When RbAgBr₂ (rubidium silver bromide) (P3̄m1) is calculated with SevenNet-l3i5 (machine-learned potential), the stiffness matrix element C11 is 25.88 GPa, the stiffness matrix element C12 is 18.90 GPa, the stiffness matrix element C13 is 16.50 GPa, the stiffness matrix element C33 is 38.88 GPa and the stiffness matrix element C44 is -2.49 GPa.